HSE06 run on Mg3IrAu2 in P4/mmm, #123 finished: calculated band-gap energy = 0.00 eV
HISS run on Ga2Te3 in I41md, #109, +0.75% biaxial strain parallel to (001) finished: calculated band-gap energy = 1.95 eV [expt.: unstrained Ga2Te3 (F-43m): band gap 1.1 eV (298 K)]
PBEsol run on Sn2BO3Br in P321 finished: harmonic mean of the directional hole effective masses = 0.977 mₑ, G_VRH = 17.04 GPa, Hill Young's modulus EH = 44.34 GPa, stiffness matrix element C11 = 82.79 GPa, stiffness matrix element C12 = 49.97 GPa
optB88-vdW run on SnGe8Si3 in P3m1, #156 finished: formation enthalpy = 0.08 eV/atom
PBEsol run on SrThF6 in Fm-3m, #225 finished: volume per atom = 24.8 Å³/atom
rMS-RPBEl run on YPt2Al in P63/mmc, #194 (remark: doubtful: it includes the strain energy of another functional's geometry) finished: formation enthalpy = -1.21 eV/atom
PET-MAD-S 1.6 (machine-learned potential) run on ZrNbAlGa3 in R3m, #160 finished: volume per atom = 16.1 Å³/atom
r2SCANh+SOC run on Mg5SSe4 in Immm finished: calculated band-gap energy = 2.97 eV
r2SCAN run on YInGa2N4 in I-4, #82 finished: a = 4.891 Å, c = 9.269 Å, crystal density = 5.980 g cm⁻³, average distance from each atom to its closest neighbor = 2.025 Å, smallest first-neighbour distance of indium = 2.181 Å, maximum distance from In to its first-shell neighbors = 2.181 Å
r2SCAN run on HgBe3S2Se2 in Pmm2, #25, +1.6% biaxial (001) strain at constant perpendicular cell length finished: average distance from each atom to its closest neighbor = 2.246 Å, smallest first-neighbour distance of selenium = 2.248 Å, maximum distance from Se to its first-shell neighbors = 2.272 Å
MS1 run on ScZrZn2 in P4/mmm, #123 finished: mean density of states in a window of roughly ±0.2 eV centred on EF = 0.840 states/eV per atom, ⟨vF⟩ = 2.611 10⁵ m/s
HSE06 run on Ag2NaInBr4 in P2/m, #10 finished: calculated direct gap Eg,dir = 2.928 eV
r2SCAN run on ordered Ta0.25Nb0.75NO in Cm, #8 (remark: doubtful) finished: harmonic mean of the directional hole effective masses = 1.873 mₑ
HSE06+BSE run on NaZnAsO4 in I-4, #82, uniaxial [100] strain of +2%, laterally clamped finished: lowest direct exciton binding energy = 0.779 eV, lowest bright exciton energy = 4.427 eV, refractive index at 589 nm including excitonic effects = 1.776
PBEsol run on Cs2MoF5 in P4/mmm, #123 (remark: not the ground state) finished: formation enthalpy = -2.55 eV/atom
PBEsol run on CaMg3Sb2N6 in P1, #1 finished: bulk modulus B = 112 GPa